At the RPBE//rev-vdW-DF2 level, SiH3SiH2 adsorbed on Rh(111) precovered with 1.3 acac per nm² (1.57 nm² cell, acac: acetylacetonate) (remark: the same calculation in rev-vdW-DF2 missed its lab check on clean surfaces) shows a ΔE_form (ref. SiH4(g) and H2(g)) of 1.75 eV.
According to HSE06 hybrid DFT, amorphous InGaZnO4 (quenching rate = 3 K/ps) with one O atom replaced by N (at an O site originally bonded to Ga at 1.85 Å, Zn at 1.97 Å, Zn at 2.14 Å, In at 2.21 Å, Fermi level at the conduction band minimum, against ½N2 and ½O2) (remark: a learned potential made the glass; not checked against measurements, and a related check on crystals missed; one site in one model; includes a lasting rearrangement of the glass) has an E_form, charge state +1 of 5.86 eV.
According to rev-vdW-DF2, CH3C(O)CO adsorbed on Cu(111) (remark: this method missed its lab check) has a ΔE_form with CH4, H2O and H2 gases as the energy reference of 4.60 eV.
According to rev-vdW-DF2, CH3NHCH2C adsorbed on Ni(111) (remark: this method missed its lab check) has a ΔE_form with CH4, NH3 and H2 gases as the energy reference of 2.52 eV.